Formula & Symmetry & Functional & Remark & Excess enthalpy over a mechanical mixture of P2/m Si$_2$GeSn and P2/m Si$_2$CSn [meV/atom] \\
\hline
Si$_4$GeCSn$_2$ & Pm & LDA & doubtful: it includes the strain energy of another functional's geometry & 76.87 \\